First-principles data

## ordered Mg0.25Cd0.75S (space group C2/m)
TM results
theoretical smallest valence-to-conduction band gap at the same k-point: 1.077 eV